First-principles data

NdTcB2O8 (P-1, #2) was studied in r²SCAN+rVV10, where its density equals 4.02 g/cm3 and its energy above the convex hull of competing phases equals 13 meV/atom.